First-principles data

[r2SCAN on HSE06 geometries] β-carborundum, interstitial hydrogen atom, 3C polytype, charge 0, spin 1/2, about Cs symmetry, nucleus: C with 4 Si at 1.89 Å, 5.11 Å from the atom with the most spin (remark: this charge is never the stable one; the cell is far too small for this state; in a test radical the isotropic part was over 25% off the all-electron value): isotropic HFCC for ¹³C = 19.1 MHz, ¹³C anisotropic hyperfine parameter b (A∥ = a + 2b) = 0.06 MHz
[hybrid DFT (HSE06)] diamond (carbon), boron-vacancy complex, charge -1, spin 1, about C3v symmetry, nucleus: C with 3 C at 1.50 to 1.51 Å, with the most spin, mean of 3 alike: isotropic HFCC for ¹³C = 132 MHz, ¹³C anisotropic hyperfine parameter b (A∥ = a + 2b) = 28.9 MHz, spin density integrated over the atom's Voronoi cell = 0.544 electrons, PAW-sphere s spin population of the atom = 0.046 electrons, integrated p spin density inside the atomic PAW sphere = 0.319 electrons